Within r²SCAN+rVV10, CsNaPo (space group P4/nmm) is found to have a nearest neighbours (Na–Po) of 3.22 Å and a nearest neighbours (Cs–Po) of 3.94 Å.